Crystal	Space group	System	Functional	Remark	Lattice relaxation energy in charge state -1, starting from the relaxed structure of charge state -2 [eV]
alpha-quartz SiO2	P3221	P on Si's site next to a vacancy of Si, net spin 0 μB at charge -1 and 1 μB at charge -2	HISS	a lower electronic state was found; one charge is never the lowest (negative U); such values missed their lab check	4.66